Calculated properties

MoIr (space group R-3m); PBEsol; density of states within about 0.2 eV of the Fermi energy 0.793 states/eV per atom; average band velocity magnitude at E_F 6.360 10⁵ m/s
SnSSe (space group C2/m), nanosheet, N = 2 layers; HSE06; calculated minimum direct energy gap 1.770 eV
SnO (space group Pmn21), sheet, 4 layers; revTPSS; ionization potential (IP) 4.97 eV; vs experiment: SnO (P4/nmm): ionisation energy 4.65 eV (film, p-type, measured in air, photoelectron spectroscopy in air)
IrGe (space group Pnma), (0 0 1) surface plane, slab thickness = 12.5 Å; PBEsol (remark: doubtful: the average over energy may be far from the value at the Fermi level itself, and can even change the other way); density of states within about 0.2 eV of the Fermi energy 0.414 states/eV per atom